Compound	Symmetry	Case	Functional	Result
simple cubic Sb	-	-	GGA-PBE	electronic DOS g(EF) 0.492 states/eV per atom; average Fermi velocity 15.90 10⁵ m/s
CuBiH₄	Cmmm	at 4 GPa	optB86b-vdW	electronic DOS g(EF) 0.220 states/eV per atom
PtNiSi2	Pmc21	+1% uniaxial strain along [010]	GGA-PBE	electronic DOS g(EF) 0.266 states/eV per atom; elastic strain energy 0.737 meV/atom; axial stress under uniaxial loading (tensile positive) 1.616 GPa
ordered Ta₀.₅Nb₀.₅N	P6̄m2	at 6 GPa	LDA	electronic DOS g(EF) 0.183 states/eV per atom; average Fermi velocity 4.780 10⁵ m/s